* indium gallium zinc oxide (P2/m), ($\mathrm{F_{O}}$–$\mathrm{Li_{Zn}}$) defect complex, cations ordered, energetically most favourable configuration at each charge: HSE06 (remark: the supercell may bias an open shell's anisotropy; a charge isn't stable at this strain; not checked against measurements) change in formation energy at -2% biaxial strain in the (001) plane (charge +1, Fermi level at the valence band top) 34 meV
* alpha-MoSi2 (I4/mmm), Co on Mo's site: PBEsol (remark: it may have changed its form; not checked against measurements) change in formation energy at -2% biaxial strain in the (001) plane -198 meV
* wurtzite gallium mononitride, ($\mathrm{F_{N}}$–$\mathrm{F_{i}}$) defect complex, energetically preferred configuration in each charge state: HSE06 (remark: it may have changed its form; not checked against measurements) change in formation energy at -2% biaxial strain in the (001) plane (charge +1, Fermi level at the valence band top) 560 meV
* monoclinic hafnium(IV) oxide, $\mathrm{H_{i}}$, energetically preferred configuration in each charge state: HSE06 (remark: it may have changed its form; not checked against measurements) change in formation energy at -2% biaxial strain in the (001) plane (charge -1, Fermi level at the valence band top) 145 meV
* monoclinic zirconium(IV) oxide (P2$_{1}$/c), ($\mathrm{Cl_{O}}$–$\mathrm{Vac_{O}}$) defect complex, energetically preferred configuration in each charge state: HSE06 (remark: the supercell may bias an open shell's anisotropy; a charge isn't stable at this strain; not checked against measurements) change in formation energy at -2% biaxial strain in the (001) plane (charge +2, Fermi level at the valence band top) 231 meV
* khatyrkite (copper dialuminide), $\mathrm{Ni_{Al}}$: PBEsol (remark: it may have changed its form; not checked against measurements) change in formation energy at -2% biaxial strain in the (001) plane -87 meV
* wurtzite aluminium nitride (P6$_{3}$mc), ($\mathrm{B_{Al}}$–$\mathrm{Si_{Al}}$) defect complex, energetically preferred configuration in each charge state: HSE06 (remark: it may have changed its form; not checked against measurements) change in formation energy at -2% biaxial strain in the (001) plane (charge +1, Fermi level at the valence band top) -716 meV
* 4H-carborundum, ($\mathrm{C_{Si}}$–$\mathrm{F_{C}}$) defect complex, energetically preferred configuration in each charge state: HSE06 (remark: a charge isn't stable at this strain; not checked against measurements) change in formation energy at -2% biaxial strain in the (001) plane (charge +1, Fermi level at the valence band top) -42 meV